Relaxed structures from a DFT study of a Ga vacancy near the interface of pseudomorphic Al0.5Ga0.5N on GaN(0001)

They can include metastable forms and reference structures, such as a clean host or a free molecule. Learned potentials proposed many of the starting structures, and made any amorphous part.

A periodic cell (Al40Ga119N160, net moment 3 μB), relaxed in HSE06:
319
Lattice="12.7344 0 0 0 11.0283 0 0 0 25.6158" pbc="T T T"
N 3.171 1.842 0.681
N 6.373 1.843 0.719
N 9.549 1.838 0.686
N 12.732 1.84 0.732
N 1.585 4.595 0.686
N 4.775 4.598 0.733
N 7.958 4.596 0.685
N 11.143 4.597 0.729
N 6.364 7.349 0.686
N 3.182 7.351 0.732
N 9.552 7.354 0.731
N 12.729 7.352 0.686
N 1.59 10.11 0.736
N 4.771 10.099 0.681
N 7.96 10.11 0.734
N 11.138 10.108 0.687
Ga 4.768 0.917 1.317
Ga 7.962 0.923 1.349
Ga 11.135 0.916 1.341
Ga 3.175 3.675 1.338
Ga 6.372 3.679 1.348
Ga 9.545 3.674 1.339
Ga 1.583 6.43 1.34
Ga 7.954 6.431 1.339
Ga 6.361 9.186 1.338
Ga 12.726 9.187 1.341
Ga 1.593 0.923 1.352
Ga 0.002 3.68 1.353
Ga 4.779 6.437 1.354
Ga 11.146 6.436 1.352
Ga 3.186 9.191 1.352
Ga 9.555 9.193 1.355
N 1.591 0.92 3.307
N 4.772 0.918 3.286
N 7.959 0.921 3.305
N 11.139 0.918 3.3
N 0 3.678 3.308
N 3.18 3.676 3.298
N 6.367 3.678 3.304
N 9.547 3.675 3.299
N 1.588 6.432 3.3
N 4.776 6.435 3.308
N 7.955 6.433 3.3
N 11.142 6.434 3.307
N 3.183 9.191 3.307
N 6.364 9.189 3.298
N 9.551 9.191 3.309
N 12.73 9.189 3.301
Ga 3.185 1.838 3.933
Ga 6.362 1.837 3.929
Ga 9.549 1.839 3.937
Ga 12.732 1.838 3.935
Ga 1.591 4.596 3.938
Ga 4.773 4.595 3.933
Ga 7.958 4.596 3.937
Ga 11.14 4.595 3.935
Ga -0.001 7.353 3.939
Ga 3.181 7.352 3.935
Ga 6.367 7.353 3.938
Ga 9.548 7.352 3.935
Ga 1.589 10.109 3.934
Ga 4.775 10.113 3.933
Ga 7.956 10.11 3.933
Ga 11.142 10.11 3.939
N 3.183 1.838 5.892
N 6.365 1.838 5.89
N 9.549 1.839 5.895
N 12.732 1.838 5.893
N 1.591 4.596 5.895
N 4.774 4.595 5.892
N 7.958 4.596 5.894
N 11.141 4.595 5.894
N -0.001 7.353 5.896
N 3.182 7.353 5.894
N 6.366 7.353 5.895
N 9.549 7.352 5.894
N 1.59 10.11 5.893
N 4.774 10.111 5.892
N 7.957 10.11 5.892
N 11.141 10.11 5.896
Ga 1.591 0.919 6.526
Ga 4.774 0.92 6.525
Ga 7.956 0.92 6.525
Ga 11.141 0.92 6.527
Ga 3.183 3.676 6.526
Ga 6.365 3.676 6.525
Ga 9.549 3.677 6.527
Ga 12.732 3.676 6.527
Ga 1.591 6.434 6.527
Ga 4.774 6.433 6.526
Ga 7.958 6.434 6.527
Ga 11.14 6.433 6.528
Ga -0.001 9.191 6.527
Ga 3.182 9.191 6.526
Ga 6.365 9.192 6.526
Ga 9.548 9.191 6.527
N 1.59 0.92 8.486
N 4.774 0.92 8.483
N 7.957 0.92 8.485
N 11.141 0.92 8.484
N 3.182 3.677 8.483
N 6.365 3.676 8.485
N 9.55 3.677 8.484
N 12.733 3.677 8.486
N 1.591 6.434 8.484
N 4.774 6.433 8.486
N 7.958 6.434 8.484
N 11.141 6.434 8.487
N -0.001 9.191 8.484
N 3.182 9.191 8.485
N 6.366 9.191 8.483
N 9.549 9.191 8.486
Ga 3.184 1.839 9.116
Ga 6.365 1.838 9.119
Ga 9.55 1.839 9.116
Ga 12.732 1.838 9.119
Ga 1.592 4.596 9.117
Ga 4.773 4.595 9.119
Ga 7.959 4.596 9.116
Ga 11.14 4.595 9.12
Ga 0 7.353 9.117
Ga 3.181 7.352 9.119
Ga 6.367 7.354 9.116
Ga 9.548 7.352 9.12
Ga 1.59 10.109 9.119
Ga 4.775 10.111 9.116
Ga 7.956 10.109 9.119
Ga 11.142 10.111 9.117
N 3.185 1.84 11.073
N 6.364 1.838 11.079
N 9.552 1.84 11.073
N 12.731 1.837 11.079
N 1.593 4.597 11.073
N 4.772 4.594 11.079
N 7.96 4.597 11.073
N 11.139 4.595 11.079
N 0.001 7.354 11.074
N 3.18 7.352 11.078
N 6.369 7.354 11.073
N 9.548 7.351 11.079
N 1.588 10.109 11.079
N 4.777 10.111 11.073
N 7.956 10.109 11.079
N 11.144 10.111 11.073
Ga 1.593 0.921 11.705
Ga 4.772 0.919 11.716
Ga 7.96 0.921 11.705
Ga 11.139 0.918 11.716
Ga 0.001 3.678 11.705
Ga 3.18 3.676 11.716
Ga 6.368 3.678 11.705
Ga 9.548 3.676 11.716
Ga 1.588 6.433 11.716
Ga 4.776 6.435 11.704
Ga 7.956 6.433 11.716
Ga 11.143 6.435 11.706
Ga 3.185 9.192 11.705
Ga 6.364 9.19 11.715
Ga 9.552 9.192 11.705
Ga 12.731 9.189 11.716
N 1.622 0.938 13.659
N 4.745 0.903 13.683
N 7.99 0.938 13.659
N 11.112 0.902 13.683
N 0.03 3.695 13.659
N 3.153 3.66 13.683
N 6.398 3.696 13.659
N 9.521 3.66 13.683
N 1.561 6.417 13.683
N 7.929 6.417 13.683
N 4.806 6.453 13.658
N 11.173 6.452 13.661
N 3.214 9.209 13.659
N 6.337 9.174 13.682
N 9.582 9.209 13.659
N 12.703 9.173 13.682
Ga 0.002 1.841 14.277
Al 3.182 1.839 14.263
Ga 6.37 1.841 14.276
Al 9.55 1.839 14.264
Al 1.59 4.596 14.264
Ga 4.778 4.599 14.276
Al 7.959 4.596 14.264
Ga 11.145 4.597 14.279
Ga 3.185 7.354 14.277
Al 6.366 7.352 14.263
Ga 9.553 7.355 14.278
Al 12.733 7.352 14.265
Ga 1.593 10.111 14.275
Al 4.774 10.11 14.263
Ga 7.962 10.112 14.275
Al 11.141 10.109 14.264
N 3.152 1.821 16.16
N 9.521 1.821 16.159
N 0.029 1.856 16.235
N 6.397 1.857 16.235
N 1.558 4.578 16.16
N 4.804 4.617 16.232
N 7.929 4.579 16.16
N 11.172 4.612 16.238
N 6.335 7.335 16.159
N 12.702 7.334 16.162
N 3.212 7.37 16.234
N 9.58 7.37 16.236
N 1.619 10.126 16.231
N 4.743 10.093 16.16
N 7.99 10.127 16.231
N 11.111 10.091 16.16
Al 1.596 0.922 16.795
Ga 4.768 0.916 16.798
Al 7.967 0.922 16.795
Ga 11.134 0.915 16.805
Al 0.006 3.68 16.802
Ga 3.175 3.676 16.8
Al 6.373 3.685 16.796
Ga 9.542 3.672 16.806
Ga 1.583 6.429 16.806
Al 4.78 6.44 16.801
Ga 7.95 6.43 16.805
Al 11.148 6.436 16.801
Al 3.186 9.194 16.795
Ga 6.361 9.186 16.799
Al 9.557 9.194 16.799
Ga 12.725 9.185 16.805
N 1.627 0.935 18.687
N 7.996 0.937 18.686
N 0.037 3.694 18.698
N 6.399 3.704 18.687
N 4.809 6.461 18.697
N 11.177 6.451 18.696
N 3.213 9.214 18.686
N 9.586 9.21 18.694
N 4.749 0.905 18.767
N 11.113 0.9 18.764
N 3.157 3.663 18.756
N 9.518 3.658 18.766
N 1.561 6.416 18.765
N 7.927 6.419 18.764
N 6.34 9.177 18.755
N 12.702 9.171 18.765
Ga 0.013 1.84 19.336
Al 3.185 1.834 19.318
Ga 6.37 1.843 19.316
Al 9.545 1.834 19.332
Al 1.59 4.591 19.335
Ga 4.784 4.606 19.331
Al 7.952 4.595 19.332
Ga 11.152 4.598 19.336
Al 12.728 7.348 19.333
Ga 3.19 7.364 19.336
Al 6.362 7.357 19.335
Ga 9.56 7.357 19.333
Ga 1.6 10.115 19.333
Al 4.77 10.116 19.316
Ga 7.969 10.116 19.329
Al 11.138 10.106 19.332
N 9.531 1.817 21.226
N 2.984 1.912 21.18
N 6.601 1.977 21.231
N 1.554 4.58 21.229
N 7.934 4.593 21.227
N 6.34 7.334 21.23
N 12.694 7.33 21.227
N 4.736 9.899 21.179
N 11.107 10.088 21.227
N 0.022 1.85 21.299
N 4.805 4.63 21.296
N 11.175 4.61 21.298
N 3.2 7.365 21.3
N 9.587 7.371 21.296
N 1.608 10.121 21.298
N 8 10.122 21.295
Al 1.576 0.899 21.887
Al 8.002 0.898 21.883
Ga 11.137 0.909 21.868
Al 0.008 3.675 21.866
Ga 3.187 3.691 21.881
Al 6.37 3.731 21.882
Ga 9.541 3.67 21.864
Ga 1.573 6.425 21.867
Ga 7.957 6.438 21.868
Al 11.148 6.432 21.867
Al 4.778 6.454 21.867
Al 3.154 9.187 21.887
Ga 6.379 9.192 21.882
Al 9.563 9.189 21.868
Ga 12.715 9.178 21.867
N 1.613 0.934 23.772
N 8.003 0.934 23.767
N 11.107 0.897 23.828
N 0.033 3.695 23.764
N 3.146 3.67 23.831
N 6.402 3.711 23.767
N 9.515 3.655 23.825
N 1.552 6.414 23.827
N 7.928 6.415 23.827
N 4.809 6.458 23.765
N 11.176 6.452 23.763
N 3.206 9.204 23.772
N 6.341 9.165 23.831
N 9.586 9.21 23.764
N 12.696 9.169 23.828
N 4.74 0.9 23.984
Al 3.157 1.85 24.387
Al 9.55 1.837 24.405
Ga 12.732 1.842 24.398
Ga 6.384 1.85 24.365
Al 1.581 4.597 24.404
Ga 4.778 4.604 24.4
Al 7.96 4.597 24.404
Ga 11.147 4.598 24.392
Ga 3.183 7.349 24.397
Al 6.365 7.346 24.404
Ga 9.557 7.356 24.395
Al 12.727 7.35 24.403
Ga 1.591 10.11 24.404
Al 4.77 10.084 24.387
Ga 7.966 10.11 24.402
Al 11.137 10.106 24.404

A periodic cell (Al40Ga119N160, net moment 1 μB), relaxed in HSE06:
319
Lattice="12.7344 0 0 0 11.0283 0 0 0 25.6158" pbc="T T T"
N -0.001 1.836 0.731
N 3.172 1.839 0.689
N 6.373 1.84 0.724
N 9.549 1.834 0.685
N 1.587 4.591 0.686
N 4.776 4.594 0.735
N 7.958 4.591 0.686
N 11.144 4.593 0.728
N 3.183 7.347 0.73
N 6.365 7.345 0.684
N 12.73 7.348 0.686
N 9.553 7.351 0.73
N 1.59 10.107 0.734
N 4.772 10.098 0.679
N 7.962 10.107 0.731
N 11.139 10.105 0.686
Ga 4.77 0.91 1.326
Ga 11.136 0.912 1.34
Ga 3.176 3.676 1.344
Ga 9.546 3.67 1.339
Ga 1.584 6.429 1.34
Ga 7.954 6.429 1.339
Ga 3.186 9.188 1.349
Ga 6.363 9.182 1.335
Ga 12.726 9.183 1.34
Ga 1.59 0.916 1.356
Ga 7.966 0.917 1.351
Ga 0.002 3.676 1.353
Ga 6.373 3.679 1.353
Ga 4.779 6.436 1.353
Ga 11.146 6.433 1.352
Ga 9.556 9.19 1.353
N 1.591 0.918 3.308
N 4.772 0.916 3.289
N 7.959 0.918 3.305
N 11.139 0.916 3.3
N 0 3.675 3.308
N 3.18 3.674 3.301
N 6.368 3.675 3.306
N 9.548 3.673 3.299
N 1.588 6.43 3.3
N 4.776 6.433 3.308
N 7.956 6.43 3.299
N 11.143 6.432 3.307
N 3.184 9.189 3.305
N 6.364 9.187 3.296
N 9.552 9.189 3.307
N 12.73 9.187 3.3
Ga 3.184 1.836 3.936
Ga 6.364 1.835 3.932
Ga 9.55 1.837 3.938
Ga 12.731 1.836 3.936
Ga 1.59 4.594 3.939
Ga 4.774 4.594 3.935
Ga 7.959 4.594 3.938
Ga 11.14 4.593 3.936
Ga 3.181 7.35 3.934
Ga 9.549 7.35 3.935
Ga -0.001 7.351 3.939
Ga 6.367 7.351 3.937
Ga 1.589 10.106 3.935
Ga 4.775 10.108 3.934
Ga 7.956 10.106 3.933
Ga 11.142 10.107 3.939
N 3.183 1.837 5.893
N 6.365 1.837 5.891
N 9.55 1.837 5.894
N 12.732 1.837 5.894
N 1.591 4.594 5.896
N 4.774 4.594 5.893
N 7.958 4.594 5.894
N 11.141 4.594 5.894
N -0.001 7.351 5.895
N 3.182 7.351 5.893
N 6.366 7.352 5.894
N 9.549 7.351 5.893
N 1.59 10.108 5.893
N 4.774 10.109 5.892
N 7.957 10.108 5.892
N 11.142 10.108 5.895
Ga 1.59 0.918 6.527
Ga 4.774 0.918 6.527
Ga 7.957 0.918 6.527
Ga 11.141 0.918 6.528
Ga 3.183 3.675 6.527
Ga 6.365 3.675 6.527
Ga 9.55 3.675 6.528
Ga 12.732 3.675 6.528
Ga 1.591 6.433 6.528
Ga 4.774 6.432 6.527
Ga 7.958 6.433 6.527
Ga 11.14 6.432 6.528
Ga -0.001 9.189 6.528
Ga 3.182 9.189 6.526
Ga 6.366 9.19 6.526
Ga 9.549 9.189 6.527
N 1.59 0.919 8.486
N 4.774 0.919 8.483
N 7.957 0.919 8.485
N 11.141 0.919 8.484
N 3.182 3.676 8.483
N 6.365 3.676 8.486
N 9.549 3.676 8.484
N 12.732 3.676 8.487
N 1.59 6.433 8.484
N 4.774 6.433 8.486
N 7.958 6.433 8.483
N 11.141 6.433 8.486
N 3.182 9.19 8.485
N 6.366 9.191 8.483
N 9.549 9.19 8.486
N 12.733 9.19 8.484
Ga 3.183 1.839 9.117
Ga 6.364 1.837 9.12
Ga 9.55 1.839 9.117
Ga 12.732 1.837 9.12
Ga 1.592 4.596 9.117
Ga 4.773 4.595 9.12
Ga 7.958 4.596 9.117
Ga 11.14 4.595 9.12
Ga -0.001 7.353 9.117
Ga 3.181 7.352 9.119
Ga 6.367 7.353 9.116
Ga 9.548 7.352 9.12
Ga 1.589 10.109 9.12
Ga 4.775 10.11 9.117
Ga 7.956 10.109 9.12
Ga 11.142 10.11 9.117
N 3.184 1.84 11.073
N 6.363 1.838 11.079
N 9.551 1.84 11.073
N 12.731 1.837 11.079
N 1.593 4.598 11.073
N 4.771 4.595 11.079
N 7.96 4.598 11.073
N 11.139 4.595 11.079
N 0.001 7.354 11.073
N 3.18 7.352 11.078
N 6.368 7.355 11.072
N 9.547 7.352 11.079
N 1.588 10.109 11.079
N 4.776 10.112 11.072
N 7.955 10.109 11.078
N 11.143 10.111 11.073
Ga 1.592 0.921 11.706
Ga 4.772 0.919 11.716
Ga 7.959 0.921 11.706
Ga 11.139 0.918 11.716
Ga 0 3.678 11.705
Ga 3.18 3.676 11.717
Ga 6.368 3.678 11.706
Ga 9.547 3.676 11.716
Ga 1.588 6.434 11.717
Ga 4.776 6.436 11.705
Ga 7.955 6.433 11.717
Ga 11.143 6.435 11.706
Ga 3.184 9.192 11.705
Ga 6.363 9.19 11.716
Ga 9.551 9.192 11.706
Ga 12.73 9.19 11.716
N 1.622 0.939 13.66
N 4.744 0.904 13.683
N 7.988 0.939 13.659
N 11.111 0.903 13.682
N 0.029 3.696 13.658
N 3.152 3.661 13.684
N 6.397 3.696 13.66
N 9.52 3.661 13.682
N 1.561 6.419 13.682
N 7.927 6.419 13.683
N 4.805 6.455 13.658
N 11.172 6.452 13.66
N 3.214 9.21 13.657
N 6.335 9.175 13.681
N 9.581 9.209 13.658
N 12.703 9.174 13.682
Ga 0 1.842 14.276
Al 3.182 1.839 14.265
Ga 6.368 1.842 14.278
Al 9.549 1.84 14.263
Al 1.588 4.598 14.263
Ga 4.777 4.602 14.275
Al 7.958 4.598 14.264
Ga 11.144 4.599 14.279
Ga 3.185 7.357 14.28
Al 6.365 7.355 14.266
Ga 9.552 7.356 14.279
Al 12.732 7.353 14.265
Ga 1.593 10.111 14.276
Al 4.773 10.111 14.264
Ga 7.96 10.111 14.277
Al 11.14 10.11 14.264
N 3.151 1.823 16.162
N 9.519 1.823 16.158
N 0.026 1.858 16.232
N 6.395 1.858 16.237
N 1.556 4.582 16.158
N 4.804 4.62 16.232
N 7.928 4.581 16.159
N 11.171 4.614 16.237
N 6.334 7.339 16.16
N 12.701 7.335 16.161
N 3.212 7.374 16.236
N 9.579 7.371 16.236
N 1.619 10.126 16.23
N 4.742 10.095 16.158
N 7.988 10.127 16.232
N 11.11 10.092 16.16
Al 1.592 0.921 16.789
Ga 4.767 0.911 16.805
Al 7.967 0.921 16.793
Ga 11.132 0.914 16.802
Al 0.005 3.682 16.8
Ga 3.174 3.681 16.793
Al 6.372 3.687 16.793
Ga 9.54 3.673 16.804
Ga 1.584 6.434 16.807
Al 4.78 6.445 16.804
Ga 7.947 6.434 16.806
Al 11.147 6.438 16.8
Al 3.19 9.2 16.806
Ga 6.355 9.191 16.813
Al 9.555 9.195 16.8
Ga 12.725 9.187 16.805
N 1.62 0.935 18.68
N 7.997 0.937 18.684
N 0.035 3.695 18.696
N 3.154 3.67 18.75
N 6.399 3.707 18.685
N 4.809 6.463 18.699
N 11.176 6.452 18.695
N 3.215 9.22 18.693
N 9.586 9.21 18.694
N 4.744 0.91 18.772
N 11.111 0.9 18.762
N 9.518 3.658 18.765
N 1.56 6.419 18.765
N 7.926 6.42 18.764
N 6.337 9.182 18.762
N 12.701 9.172 18.764
Ga 0.009 1.84 19.328
Al 3.178 1.838 19.278
Ga 6.37 1.842 19.295
Al 9.544 1.833 19.328
Al 1.587 4.597 19.329
Ga 4.784 4.611 19.325
Al 7.953 4.598 19.329
Ga 11.151 4.6 19.333
Al 12.728 7.349 19.331
Ga 3.192 7.373 19.345
Al 6.361 7.363 19.343
Ga 9.559 7.358 19.332
Ga 1.603 10.112 19.334
Ga 7.964 10.113 19.334
Al 11.136 10.104 19.332
Al 4.768 10.116 19.402
N 9.533 1.816 21.224
N 2.928 1.949 21.151
N 6.634 1.997 21.216
N 1.549 4.578 21.226
N 7.94 4.589 21.226
N 6.348 7.322 21.233
N 12.693 7.327 21.226
N 4.734 9.991 21.227
N 11.108 10.083 21.227
N 0.02 1.85 21.295
N 4.806 4.627 21.296
N 11.175 4.608 21.297
N 3.195 7.356 21.304
N 9.59 7.368 21.295
N 1.611 10.116 21.298
N 8 10.117 21.297
Al 1.552 0.881 21.887
Al 8.016 0.883 21.88
Ga 11.135 0.902 21.864
Al 0.004 3.673 21.865
Ga 3.182 3.724 21.885
Ga 9.545 3.668 21.863
Al 6.378 3.751 21.884
Ga 1.576 6.433 21.865
Ga 7.956 6.444 21.865
Al 11.148 6.431 21.865
Al 4.78 6.462 21.863
Al 3.212 9.208 21.864
Ga 6.323 9.212 21.857
Al 9.558 9.184 21.865
Ga 12.722 9.174 21.864
N 1.618 0.931 23.769
N 8.003 0.93 23.765
N 11.108 0.893 23.825
N 0.034 3.69 23.763
N 3.146 3.667 23.83
N 6.402 3.708 23.767
N 9.517 3.651 23.825
N 1.55 6.409 23.828
N 7.932 6.41 23.828
N 11.177 6.449 23.763
N 4.809 6.452 23.764
N 3.205 9.196 23.772
N 6.344 9.157 23.831
N 9.588 9.206 23.764
N 12.697 9.166 23.827
N 4.742 0.903 24.039
Al 9.554 1.833 24.404
Ga 12.729 1.839 24.396
Al 3.135 1.859 24.408
Ga 6.409 1.859 24.381
Al 1.577 4.598 24.405
Ga 4.779 4.606 24.404
Al 7.965 4.598 24.404
Ga 11.147 4.596 24.391
Ga 3.182 7.347 24.391
Al 6.369 7.344 24.397
Al 12.727 7.347 24.402
Ga 9.559 7.353 24.393
Ga 1.597 10.099 24.398
Al 4.772 10.057 24.381
Ga 7.963 10.098 24.395
Al 11.138 10.101 24.402

A periodic cell (Al40Ga119N160, charge -1, net moment 2 μB), relaxed in HSE06:
319
Lattice="12.7344 0 0 0 11.0283 0 0 0 25.6158" pbc="T T T"
N 0.001 1.838 0.733
N 3.171 1.841 0.688
N 6.374 1.842 0.71
N 9.553 1.837 0.684
N 1.588 4.592 0.687
N 4.777 4.596 0.731
N 7.962 4.595 0.685
N 11.147 4.595 0.728
N 3.183 7.348 0.732
N 6.366 7.348 0.684
N 12.731 7.35 0.688
N 9.556 7.354 0.732
N 1.591 10.108 0.735
N 4.771 10.098 0.676
N 7.963 10.109 0.728
N 11.141 10.107 0.688
Ga 4.775 0.914 1.309
Ga 7.962 0.922 1.334
Ga 11.136 0.914 1.333
Ga 0.004 3.678 1.347
Ga 3.18 3.678 1.335
Ga 6.375 3.676 1.336
Ga 9.547 3.672 1.33
Ga 1.586 6.429 1.334
Ga 4.782 6.436 1.344
Ga 7.955 6.431 1.329
Ga 11.146 6.434 1.347
Ga 3.188 9.189 1.343
Ga 6.364 9.186 1.323
Ga 9.554 9.193 1.345
Ga 12.727 9.185 1.335
Ga 1.593 0.918 1.35
N 1.592 0.919 3.308
N 4.773 0.918 3.283
N 7.96 0.92 3.299
N 11.14 0.917 3.298
N 0.001 3.676 3.307
N 3.181 3.675 3.298
N 6.369 3.677 3.3
N 9.549 3.675 3.296
N 1.589 6.431 3.299
N 4.777 6.434 3.305
N 7.957 6.432 3.296
N 11.144 6.433 3.306
N 3.184 9.19 3.304
N 6.365 9.189 3.293
N 9.552 9.191 3.306
N 12.731 9.188 3.3
Ga 3.187 1.837 3.927
Ga 6.365 1.837 3.921
Ga 9.55 1.838 3.929
Ga 12.732 1.837 3.93
Ga 1.592 4.595 3.934
Ga 4.776 4.594 3.926
Ga 7.959 4.595 3.929
Ga 11.141 4.594 3.93
Ga 0 7.351 3.934
Ga 3.183 7.351 3.928
Ga 6.368 7.353 3.929
Ga 9.549 7.351 3.928
Ga 1.591 10.107 3.929
Ga 4.776 10.111 3.925
Ga 7.957 10.11 3.924
Ga 11.142 10.109 3.933
N -0.001 1.838 5.891
N 3.184 1.838 5.889
N 6.366 1.838 5.885
N 9.55 1.838 5.891
N 1.591 4.595 5.893
N 4.775 4.595 5.888
N 7.959 4.595 5.89
N 11.142 4.595 5.891
N 0 7.352 5.894
N 3.183 7.352 5.89
N 6.367 7.353 5.89
N 9.55 7.352 5.89
N 1.591 10.109 5.891
N 4.775 10.11 5.888
N 7.958 10.109 5.887
N 11.142 10.109 5.893
Ga 1.591 0.919 6.522
Ga 4.776 0.919 6.521
Ga 7.957 0.919 6.52
Ga 11.141 0.919 6.524
Ga 3.184 3.676 6.522
Ga 6.366 3.675 6.521
Ga 9.55 3.676 6.522
Ga 12.733 3.676 6.524
Ga 1.592 6.433 6.524
Ga 4.775 6.433 6.522
Ga 7.958 6.433 6.522
Ga 11.141 6.433 6.524
Ga -0.001 9.19 6.524
Ga 3.183 9.19 6.521
Ga 6.366 9.191 6.52
Ga 9.549 9.19 6.522
N 1.59 0.919 8.482
N 4.774 0.92 8.478
N 7.957 0.919 8.481
N 11.141 0.919 8.481
N 3.183 3.676 8.48
N 6.366 3.676 8.481
N 9.55 3.676 8.48
N 12.733 3.676 8.484
N 1.591 6.433 8.481
N 4.774 6.433 8.482
N 7.958 6.434 8.479
N 11.141 6.433 8.484
N -0.001 9.191 8.482
N 3.182 9.191 8.482
N 6.366 9.191 8.478
N 9.549 9.19 8.482
Ga 3.184 1.839 9.115
Ga 6.365 1.838 9.117
Ga 9.55 1.839 9.115
Ga 12.732 1.837 9.118
Ga 1.592 4.596 9.116
Ga 4.773 4.595 9.117
Ga 7.959 4.596 9.115
Ga 11.14 4.595 9.119
Ga 0 7.353 9.116
Ga 3.182 7.352 9.117
Ga 6.367 7.353 9.114
Ga 9.548 7.352 9.118
Ga 1.59 10.109 9.118
Ga 4.776 10.11 9.114
Ga 7.956 10.109 9.117
Ga 11.142 10.11 9.115
N 3.184 1.84 11.069
N 6.363 1.838 11.074
N 9.551 1.84 11.069
N 12.73 1.837 11.076
N 1.593 4.597 11.071
N 4.771 4.595 11.075
N 7.96 4.597 11.069
N 11.138 4.594 11.076
N 0 7.354 11.071
N 3.18 7.352 11.075
N 6.368 7.354 11.069
N 9.547 7.351 11.076
N 1.588 10.109 11.076
N 4.776 10.112 11.068
N 7.955 10.109 11.074
N 11.143 10.111 11.07
Ga 1.593 0.921 11.707
Ga 4.772 0.919 11.717
Ga 7.959 0.921 11.707
Ga 11.138 0.918 11.718
Ga 0 3.678 11.707
Ga 3.18 3.675 11.719
Ga 6.368 3.678 11.707
Ga 9.546 3.676 11.718
Ga 1.588 6.433 11.718
Ga 4.776 6.436 11.706
Ga 7.955 6.433 11.718
Ga 11.142 6.435 11.708
Ga 3.185 9.192 11.706
Ga 6.363 9.19 11.717
Ga 9.55 9.192 11.707
Ga 12.73 9.19 11.717
N 1.622 0.939 13.658
N 4.744 0.903 13.678
N 7.988 0.939 13.655
N 11.11 0.903 13.681
N 0.029 3.696 13.657
N 3.152 3.66 13.682
N 6.397 3.696 13.655
N 9.519 3.66 13.681
N 1.56 6.418 13.681
N 7.927 6.417 13.681
N 4.805 6.454 13.655
N 11.171 6.452 13.659
N 3.213 9.21 13.655
N 6.335 9.175 13.678
N 9.579 9.209 13.657
N 12.701 9.173 13.68
Ga 0 1.841 14.282
Al 3.184 1.838 14.271
Ga 6.368 1.841 14.285
Al 9.546 1.838 14.27
Al 1.589 4.596 14.268
Ga 4.779 4.6 14.283
Al 7.955 4.596 14.271
Ga 11.143 4.597 14.285
Ga 3.186 7.356 14.284
Al 6.364 7.355 14.27
Ga 9.551 7.356 14.285
Al 12.731 7.352 14.27
Ga 1.593 10.111 14.28
Al 4.774 10.111 14.27
Ga 7.959 10.113 14.284
Al 11.139 10.109 14.269
N 3.152 1.82 16.162
N 9.516 1.822 16.16
N 0.026 1.857 16.233
N 6.395 1.858 16.231
N 1.556 4.579 16.159
N 4.805 4.618 16.232
N 7.926 4.579 16.16
N 11.17 4.612 16.238
N 6.333 7.337 16.159
N 12.7 7.334 16.162
N 3.212 7.371 16.234
N 9.578 7.371 16.236
N 1.617 10.126 16.229
N 4.742 10.094 16.156
N 7.987 10.129 16.232
N 11.108 10.092 16.16
Al 1.595 0.921 16.798
Ga 4.775 0.913 16.829
Al 7.959 0.925 16.816
Ga 11.128 0.915 16.813
Al 0.005 3.68 16.808
Ga 3.177 3.676 16.804
Al 6.372 3.679 16.816
Ga 9.536 3.671 16.817
Ga 1.584 6.431 16.814
Al 4.782 6.442 16.812
Ga 7.944 6.43 16.817
Al 11.145 6.437 16.808
Al 3.191 9.199 16.809
Ga 6.354 9.191 16.822
Al 9.551 9.197 16.809
Ga 12.723 9.186 16.812
N 1.621 0.934 18.684
N 7.993 0.938 18.693
N 0.035 3.693 18.7
N 6.398 3.706 18.693
N 4.808 6.465 18.701
N 11.175 6.451 18.698
N 3.208 9.215 18.689
N 9.585 9.211 18.697
N 4.746 0.904 18.773
N 11.111 0.9 18.765
N 3.155 3.666 18.754
N 9.517 3.658 18.77
N 1.559 6.415 18.767
N 7.926 6.421 18.766
N 6.337 9.181 18.762
N 12.699 9.17 18.767
Ga 0.01 1.837 19.338
Al 3.191 1.83 19.294
Al 9.534 1.831 19.347
Al 1.59 4.59 19.337
Ga 4.793 4.606 19.339
Al 7.945 4.594 19.349
Ga 11.148 4.597 19.343
Al 12.727 7.346 19.337
Ga 9.555 7.361 19.342
Ga 1.604 10.111 19.339
Ga 7.96 10.124 19.347
Al 11.133 10.105 19.338
Ga 6.367 1.843 19.431
Ga 3.194 7.372 19.353
Al 6.36 7.366 19.352
Al 4.763 10.117 19.407
N 9.553 1.812 21.235
N 2.935 1.938 21.16
N 1.554 4.569 21.231
N 7.952 4.619 21.237
N 6.351 7.328 21.239
N 12.694 7.324 21.23
N 4.713 9.945 21.216
N 11.11 10.084 21.232
N 0.028 1.846 21.301
N 6.546 1.96 21.291
N 4.816 4.63 21.3
N 11.18 4.609 21.303
N 3.187 7.339 21.31
N 9.594 7.381 21.301
N 1.607 10.109 21.302
N 7.997 10.131 21.303
Al 1.562 0.877 21.888
Al 7.945 0.944 21.853
Ga 11.132 0.906 21.866
Al 0.008 3.669 21.866
Ga 3.205 3.712 21.878
Al 6.397 3.674 21.855
Ga 9.533 3.663 21.856
Ga 1.574 6.42 21.866
Ga 7.957 6.446 21.866
Al 11.145 6.432 21.866
Al 4.788 6.455 21.862
Al 3.205 9.188 21.863
Ga 6.32 9.229 21.85
Al 9.549 9.201 21.866
Ga 12.718 9.172 21.865
N 1.619 0.929 23.773
N 8.012 0.935 23.767
N 11.114 0.894 23.832
N 0.036 3.69 23.767
N 3.15 3.667 23.831
N 6.41 3.721 23.769
N 9.521 3.655 23.828
N 1.549 6.407 23.832
N 7.935 6.42 23.835
N 4.811 6.457 23.768
N 11.178 6.451 23.767
N 3.201 9.192 23.775
N 6.344 9.164 23.831
N 9.59 9.211 23.767
N 12.697 9.165 23.831
N 4.738 0.903 24.046
Ga 6.405 1.862 24.333
Al 9.552 1.834 24.393
Ga 12.732 1.838 24.393
Al 3.14 1.86 24.4
Al 1.583 4.596 24.4
Ga 4.792 4.604 24.389
Al 7.964 4.601 24.394
Ga 11.146 4.595 24.384
Ga 3.184 7.345 24.387
Al 12.728 7.347 24.4
Al 6.371 7.351 24.39
Ga 9.558 7.359 24.388
Ga 1.597 10.098 24.395
Al 4.772 10.061 24.369
Ga 7.962 10.113 24.38
Al 11.139 10.104 24.4
